Simulation summary

crystal; symmetry; functional; volume [Å³/atom]
trigonal TaNbSe2Cl2; P3m1; r2SCAN+D4; 21.2